Q: What does PBEsol give for Zr₄SiC₂P (P6̄m2) (remark: without LO-TO splitting)?
A: The ω_max(Γ) is 536 cm-1.

Task: estimate the HSE06 result for Co₂ZnGe₂ (P3̄m1) (on the lattice of Co2SiGe2) (remark: without LO-TO splitting).
Answer: ω_max(Γ) 294 cm-1